Computed values

Task: estimate the r²SCAN result for BiCdO3 [R3] (remark: without LO-TO splitting).
Answer: ω_max(Γ) 574 cm-1